Simulation summary

formula & system & theory & remark & initial-state ΔBE(O 1s) vs. the O mean in the defect-free film [eV] & O 1s binding energy shift in the initial-state approximation, relative to the same atom without the defect [eV] \\
\hline
amorphous InGaZnO4 (cooled at 3 K/ps) & O atom (bonded to 2 In and 1 Zn; 3.26 Å from the defect) at an O vacancy (charge 0; the missing O was bonded to 1 In, 1 Ga and 2 Zn; nearest metals Ga at 1.6 Å, Zn at 1.9 Å, Zn at 2.5 Å, In at 2.5 Å and Ga at 3.5 Å) & DFT (r2SCAN) & not checked against measurements; a learned potential made the glass; with the core hole its sign may differ & -0.45 & -0.01 \\